Q: What does r2SCAN + T-matrix and Boltzmann transport give for the Na$_\text{In}$ defect in GaInZnO$_4$ (R3m) (ordered approximant, 1×10²⁶ neutral defects/m³) (remark: this method missed its lab check; the real, disordered material conducts heat much less well)?
A: The mean phonon-defect scattering rate (0.5 THz) is 0.17 ns⁻¹, the mean phonon-defect scattering rate (1 THz) is 3.1 ns⁻¹, the mean phonon-defect scattering rate (1.5 THz) is 21 ns⁻¹, the mean phonon-defect scattering rate (2 THz) is 51 ns⁻¹, the mean phonon-defect scattering rate (3 THz) is 91 ns⁻¹ and the mean phonon-defect scattering rate (4 THz) is 110 ns⁻¹.